Simulation summary

- Ti2Rh2Co3Ni in Fmmm: rev-vdW-DF2 density of states within about 0.2 eV of the Fermi energy 1.135 states/eV per atom
- SrMnF6 in R-3m: PBEsol (remark: without LO-TO splitting) highest phonon wavenumber at q = 0 (without LO–TO splitting) 615 cm-1
- cubic BaTaO3 (barium tantalum oxide) in Pm-3m, cubic: vdW-DF-cx density of states within about 0.2 eV of the Fermi energy 0.230 states/eV per atom
- TaWIr6 in P-6m2: PBEsol (remark: without LO-TO splitting) highest phonon wavenumber at q = 0 (without LO–TO splitting) 210 cm-1